RbO(001)/AgAlO2(10-10) interface by r2SCAN+rVV10 -> work of separation 0.401 J/m², shortest distance across 3.01 Å, interface dipole -2.51 eV
Si(110) grown on LaGaO3(100), lattice match 2 by r2SCAN+rVV10 with HSE06 band edges -> valence offset (film less substrate) 4.24 eV, conduction offset (film less substrate) -0.153 eV
baddeleyite-type HfO2(001) covered by Cu(111) by r2SCAN+rVV10 with HSE06 band edges -> electron barrier 1.74 eV
P-3m1 Cs2PtC2(10-10) on P63/mmc MnTe(10-12) by r2SCAN+rVV10 -> work of separation 0.230 J/m², shortest distance across 3.92 Å, interface dipole -1.76 eV
RhF3(10-14) grown on LaSb5O12(10-14) by r2SCAN+rVV10 with HSE06 band edges -> valence offset (film less substrate) 0.690 eV, conduction offset (film less substrate) -0.812 eV
Ga2AsP(112) [zincblende (110)]/Cu3TaS4(110) interface by r2SCAN+rVV10 -> work of separation 0.764 J/m², shortest distance across 2.21 Å, interface dipole -1.46 eV
TiW(110) [bcc (110)]/Ru2Si(010) interface by r2SCAN+rVV10 -> work of separation 5.70 J/m², shortest distance across 2.46 Å, contact potential -0.108 eV
TlSbTe2(11-20) grown on ZnF2(100) by r2SCAN+rVV10 with HSE06 band edges -> valence offset (film less substrate) 4.45 eV, conduction offset (film less substrate) -1.59 eV
Cmcm VB(010) on P42/mnm GeO2(110) by r2SCAN+rVV10 with HSE06 band edges (remark: this method failed a lab check: a barrier's change between two metals on one substrate) -> electron barrier 0.230 eV, hole barrier 3.52 eV
BAs(111)B/RbTmO2(0001) interface by r2SCAN+rVV10 -> work of separation 0.537 J/m², shortest distance across 3.59 Å, interface dipole 4.69 eV
Sr5Si3/Ge(100) Schottky contact by r2SCAN with HSE06 band edges -> electron barrier 0.269 eV, hole barrier 0.384 eV
CdAlCl4 bilayer by r2SCAN+rVV10 -> work of separation 0.168 J/m², shear stiffness 7.65 GPa/nm, gap between the layers' outermost nuclei 3.05 Å
TaMoN(001)/hexagonal CdS(11-20) interface by r2SCAN+rVV10 (remark: this method failed a lab check: work of separation) -> work of separation 0.890 J/m²
Fd-3m LiZn(110) on Fd-3m La2Zr2O7(110) by r2SCAN+rVV10 (remark: this method failed a lab check: work of separation) -> work of separation 0.747 J/m²
HfH2(112)/Fe2B(101) interface by r2SCAN+rVV10 -> work of separation 3.39 J/m², shortest distance across 1.71 Å, contact potential -0.787 eV
hexagonal NbN(10-10)/Nb(100) interface by r2SCAN+rVV10 -> work of separation 3.84 J/m², shortest distance across 2.04 Å, contact potential 1.85 eV
PdCoO2(01-12)/InGaAs2(100) [zincblende (110)] interface by r2SCAN+rVV10 (remark: this method failed a lab check: work of separation) -> work of separation 1.36 J/m²
ThSe(100) on a cubic CdS(110) substrate, lattice match 2 by r2SCAN+rVV10 with HSE06 band edges (remark: this method failed a lab check: a barrier's change between two metals on one substrate) -> electron barrier 0.145 eV, hole barrier 1.96 eV
Cu(111)/LaAsTe(101) interface by r2SCAN+rVV10 -> shortest distance across 2.57 Å, interface dipole 1.13 eV
monoclinic Cd2 N1 Sb3 Sn2 in C2, monoclinic, partner: MgO(001), face: (1 0 0) by DFT-r2SCAN -> work of adhesion to MgO(001) by r2SCAN 0.12 J/m²
cubic Al2 C1 Nb3 in P4132, cubic by DFT-r2SCAN -> bulk modulus 199 GPa
2D heterostructure WTeSe/Mo0.25W0.75S2 by r2SCAN+rVV10 with HSE06 band edges -> electron barrier from the lower sheet into the upper 0.0113 eV
NbPd3(001)/TiC(100) interface by r2SCAN+rVV10 -> work of separation 3.34 J/m², shortest distance across 2.05 Å, contact potential 0.152 eV
junction between Si0.6875Ge0.3125 and Si0.59375Ge0.40625, pseudomorphic on Si(001) by HSE06 + SOC -> electron barrier from the first layer into the second 0.0357 eV, hole barrier from the first layer into the second -0.100 eV, calculated first layer's gap 0.896 eV, calculated second layer's gap 0.831 eV